Simulation summary

r2SCAN with semicore states gives an In atom (bonded to 4 O at 2.04 to 2.18 Å) in amorphous oxide with a metal composition of In:Ga:Zn = 5:1:6 (defect-free quenched configuration #3) (remark: such values missed their lab check, which had only other elements; a learned potential made the glass) a quadrupole coupling C_Q of ¹¹⁵In of 386 MHz. LAK on r2SCAN geometries predicts that an In atom (bonded to 5 O at 2.08 to 2.18 Å) in amorphous oxide with a metal composition of In:Ga:Zn = 1:2:1 (defect-free quenched configuration #3) (remark: such values missed their lab check, which had only other elements; a learned potential made the glass) has a quadrupole coupling C_Q of ¹¹⁵In of 284 MHz. r2SCAN with semicore states predicts that an In atom (bonded to 5 O at 2.07 to 2.22 Å) (the lower in coupling of 2 such) in amorphous oxide with a metal composition of In:Ga:Zn = 3:1:1 (defect-free quenched configuration #2) (remark: such values missed their lab check, which had only other elements; a learned potential made the glass) has a quadrupole coupling C_Q of ¹¹⁵In of 185 MHz. r²SCAN gives an In atom (bonded to 5 O and 1 H; to 6 O without the defect; 1.95 Å from the defect) at an O vacancy holding one H (charge +1; as H on metal; the missing O was bonded to 2 In and 1 Zn; nearest metals Zn at 1.8 Å, In at 2.1 Å, Zn at 2.7 Å, In at 2.7 Å and Zn at 2.9 Å) in amorphous indium zinc oxide with an atomic In:Zn ratio of 1:3 (remark: such values missed their lab check, which had only other elements; a learned potential made the glass; includes a lasting rearrangement of the glass) a quadrupole coupling C_Q of ¹¹⁵In of 65 MHz and a field-gradient asymmetry η of 0.35. r²SCAN predicts that an In atom (bonded to 6 O at 2.11 to 2.31 Å) (the highest in coupling of 3 such) in non-crystalline In2O3 (defect-free quenched configuration #3) (remark: such values missed their lab check, which had only other elements; a learned potential made the glass) has a quadrupole coupling C_Q of ¹¹⁵In of 203 MHz and a field-gradient asymmetry η of 0.33. HSE06 on r2SCAN geometries gives an In atom (bonded to 5 O; 3.18 Å from the defect) at an O vacancy (charge +2; the missing O was bonded to 2 In and 2 Zn; nearest metals Zn at 2.2 Å, Zn at 2.4 Å, In at 2.5 Å, In at 2.7 Å and Ga at 2.9 Å) in amorphous oxide with a metal composition of In:Ga:Zn = 2:1:1 (remark: such values missed their lab check, which had only other elements; a learned potential made the glass; includes a lasting rearrangement of the glass; the sign means little, as η is near 1) a quadrupole coupling C_Q of ¹¹⁵In of 283 MHz. HSE06 on r2SCAN geometries predicts that an In atom (bonded to 5 O and 1 H; to 6 O without the defect; 2.25 Å from the defect) at an O vacancy holding two H (charge 0; as two H on metals; the missing O was bonded to 2 In and 1 Ga; nearest metals Ga at 1.8 Å, In at 2.3 Å, In at 2.4 Å, Ga at 3.2 Å and Ga at 3.4 Å) in amorphous InGaZnO4 of low density (5.24 g/cm³) (remark: such values missed their lab check, which had only other elements; a learned potential made the glass) has a quadrupole coupling C_Q of ¹¹⁵In of -137 MHz. r²SCAN predicts that an In atom (bonded to 5 O; 3.89 Å from the defect) at an O vacancy holding one H (charge +1; as H on metal; the missing O was bonded to 3 In and 1 Zn; nearest metals Zn at 1.9 Å, In at 2.1 Å, In at 2.2 Å, In at 2.4 Å and In at 3.6 Å) in amorphous oxide with a metal composition of In:Ga:Zn = 4:1:1 (remark: such values missed their lab check, which had only other elements; a learned potential made the glass) has a quadrupole coupling C_Q of ¹¹⁵In of -168 MHz and a field-gradient asymmetry η of 0.66. LAK on r2SCAN geometries predicts that an In atom (bonded to 7 O at 2.12 to 2.52 Å) in amorphous oxide with a metal composition of In:Ga:Zn = 1:1:2 (defect-free quenched configuration #5) (remark: such values missed their lab check, which had only other elements; a learned potential made the glass) has a quadrupole coupling C_Q of ¹¹⁵In of -114 MHz. r2SCAN with semicore states gives an In atom (bonded to 6 O at 2.10 to 2.27 Å) in amorphous oxide with a metal composition of In:Ga:Zn = 3:2:1 (defect-free quenched configuration #1) (remark: such values missed their lab check, which had only other elements; a learned potential made the glass) a quadrupole coupling C_Q of ¹¹⁵In of 163 MHz. HSE06 on r2SCAN geometries predicts that an In atom (bonded to 5 O at 2.05 to 2.17 Å) in amorphous oxide with a metal composition of In:Ga:Zn = 2:1:2 (defect-free quenched configuration #3) (remark: such values missed their lab check, which had only other elements; a learned potential made the glass; the sign means little, as η is near 1) has a quadrupole coupling C_Q of ¹¹⁵In of -131 MHz. LAK on r2SCAN geometries gives an In atom (bonded to 5 O; 3.21 Å from the defect) at an O vacancy (charge +2; the missing O was bonded to 4 In; nearest metals In at 2.4 Å, In at 2.5 Å, In at 2.6 Å, In at 3.1 Å and In at 3.2 Å) in amorphous indium gallium oxide with an atomic In:Ga ratio of 3:1 (remark: such values missed their lab check, which had only other elements; a learned potential made the glass; includes a lasting rearrangement of the glass) a quadrupole coupling C_Q of ¹¹⁵In of 171 MHz. r²SCAN predicts that an In atom (bonded to 6 O; to 5 O without the defect; 2.79 Å from the defect) at interstitial H (charge -1; as a hydroxyl; nearest metals In at 2.5 Å, In at 2.8 Å, In at 2.8 Å, In at 3.1 Å and In at 3.4 Å) in amorphous indium zinc oxide with an atomic In:Zn ratio of 2:1 (remark: such values missed their lab check, which had only other elements; a learned potential made the glass; metals trap two of the electrons, and in HSE06 such forms are almost never as stable as charge +1; includes a lasting rearrangement of the glass) has a quadrupole coupling C_Q of ¹¹⁵In of 183 MHz and a field-gradient asymmetry η of 0.57. r²SCAN gives an In atom (bonded to 5 O; to 6 O without the defect; 2.29 Å from the defect) at an O vacancy (charge +2; the missing O was bonded to 4 In; nearest metals In at 2.3 Å, In at 2.3 Å, In at 2.3 Å, In at 2.5 Å and In at 3.3 Å) in amorphous indium zinc oxide with an atomic In:Zn ratio of 1:1 (remark: such values missed their lab check, which had only other elements; a learned potential made the glass; the structure isn't a minimum in HSE06; includes a lasting rearrangement of the glass) a quadrupole coupling C_Q of ¹¹⁵In of 283 MHz and a field-gradient asymmetry η of 0.76. HSE06 on r2SCAN geometries predicts that an In atom (bonded to 5 O at 2.07 to 2.30 Å) in amorphous oxide with a metal composition of In:Ga:Zn = 4:2:3 (defect-free quenched configuration #5) (remark: such values missed their lab check, which had only other elements; a learned potential made the glass) has a quadrupole coupling C_Q of ¹¹⁵In of 323 MHz. LAK on r2SCAN geometries gives an In atom (bonded to 5 O at 2.05 to 2.20 Å) in amorphous In-Ga-Zn oxide (In:Ga:Zn = 5:1:3) (defect-free, quenched sample 3) (remark: such values missed their lab check, which had only other elements; a learned potential made the glass) a quadrupole coupling C_Q of ¹¹⁵In of -116 MHz. LAK on r2SCAN geometries predicts that an In atom (bonded to 6 O at 2.05 to 2.38 Å) in amorphous indium zinc oxide with an atomic In:Zn ratio of 5:1 (defect-free quenched configuration #1) (remark: such values missed their lab check, which had only other elements; a learned potential made the glass) has a quadrupole coupling C_Q of ¹¹⁵In of -277 MHz. LAK on r2SCAN geometries gives an In atom (bonded to 5 O; to 6 O without the defect; 2.68 Å from the defect) at an O vacancy (charge +2; the missing O was bonded to 4 In; nearest metals In at 2.1 Å, In at 2.2 Å, In at 2.5 Å, In at 2.7 Å and Ga at 3.7 Å) in amorphous indium gallium oxide with an atomic In:Ga ratio of 1:1 (remark: such values missed their lab check, which had only other elements; a learned potential made the glass) a quadrupole coupling C_Q of ¹¹⁵In of -159 MHz. HSE06 on r2SCAN geometries predicts that an In atom (bonded to 6 O; 2.62 Å from the defect) at interstitial H (charge -1; as H on metal; nearest metals Zn at 1.7 Å, Ga at 1.8 Å, In at 2.6 Å, Ga at 3.2 Å and Zn at 3.2 Å) in amorphous oxide with a metal composition of In:Ga:Zn = 3:1:2 (remark: such values missed their lab check, which had only other elements; a learned potential made the glass; usually not the lowest form at this charge) has a quadrupole coupling C_Q of ¹¹⁵In of -204 MHz. r²SCAN predicts that an In atom (bonded to 5 O at 2.04 to 2.39 Å) in amorphous In-Ga-Zn oxide (In:Ga:Zn = 1:4:1) (defect-free, quenched sample 1) (remark: such values missed their lab check, which had only other elements; a learned potential made the glass) has a quadrupole coupling C_Q of ¹¹⁵In of -224 MHz and a field-gradient asymmetry η of 0.76.